r²SCAN+rVV10 with HSE06 band edges predicts that interstitial Ti in 1T-hafnium(IV) sulfide (P3̄m1) (remark: a lower state may be missing; the guest may have taken a host atom's site; a further charge may be stable) has a maximum stable charge state of 4 e. RPBE//r²SCAN+rVV10 predicts that the reaction I* + H* → HI(g) (recombinative desorption) at the two atoms of one dimer (Ge-I and Sn-H) on hydrogen-passivated (2×1) reconstruction of the germanium (001) surface, outside the reaction site (in-plane supercell area 2.56 nm²) (remark: r2SCAN+rVV10 missed its lab check on barriers) has an activation barrier of 1.26 eV, a reverse activation energy from the adsorbed products of 0.01 eV and an overall reaction barrier, maximum energy rise from any state to a subsequent state, including product desorption of 1.28 eV. DFT (r2SCAN) gives As on N's site next to a vacancy of N in wurtzite GaN (P63mc) (net spin 0 μB at charge +3 and 1 μB at charge +2, in a metastable form at charge +2) (remark: one charge is never the lowest (negative U); one charge would lose its carrier to a band; such energies were too low in their lab check) a vertical photoluminescence energy for electron capture at charge +3 of 1.56 eV and a vertical photoionization energy for hole emission from charge state +3 of 0.81 eV. TASK on r²SCAN geometries gives InGaZnO4 (R3m) with Y on 11.1% of the Zn sites (1.4×10²¹ cm⁻³) (crystal with Ga and Zn in separate layers, periodic array of neutral dopants, at the undoped r2SCAN lattice, no spin-orbit coupling) (remark: not checked against measurements) a Fermi level relative to the conduction band minimum of the undoped host at the same electron concentration with a jellium background of 1.262 eV. RPBE//r²SCAN+rVV10 gives the removal of one surface atom as AsCl3(g) on GaAs(110) slab, initially bare, with Cl surface coverage of 8.9 atoms per square nanometre (1.35 nm² slab cell) (remark: not checked against measurements; a rebuilt layer, which a real surface needn't reach; an upper bound) a lowest removal energy found among the sites, with any ligands supplied by the surface of 1.64 eV. optB88-vdW//rev-vdW-DF2 predicts that the surface reaction CHCHO* + O* ⟶ CHCO* + OH* on the Rh(100) slab (remark: the same calculation in rev-vdW-DF2 missed its lab check) has an activation energy relative to the separately adsorbed reactants of 1.62 eV. ωB97M-V//ωB97X-D3(BJ) predicts that the gas-phase insertion TaH3Cp2 + SiHCl → TaH2(SiH2Cl)Cp2 has an Eckart tunnelling factor κ at 100 °C for the highest TS of 1, an Eckart tunnelling factor κ at 200 °C for the highest TS of 1, an Eckart tunnelling factor κ at 300 °C for the highest TS of 1 and an Eckart tunnelling factor κ at 400 °C for the highest TS of 1. RPBE gives in-plane C diffusion at the Cu(111)/TiN(111) coincidence interface (N-terminated TiN) (surface cell ratio 4:3, misorientation 30°, ε1 = -2.4% and ε2 = -2.4% in TiN) (remark: the same calculation in r2SCAN missed its lab check; an idealized interface) an E_seg relative to the most stable bulk Cu site (negative = bound) of -0.26 eV.